Calculated properties

We ran r²SCAN on an oxygen substitutional on carbon (O$_\text{C}$) in rhombohedral TaTiCN in R3m, no. 160 (1-in-7 replacement) and found that its near-Fermi-level density of states (DOS, window half-width ≈ 0.4 eV) is 0.360 states/eV per atom.
We ran r2SCAN+D4 on monoclinic K$_{2}$HSBr in P2$_{1}$/m, no. 11 and found that its computed lowest direct band-gap energy E$_{dir}$ is 4.084 eV.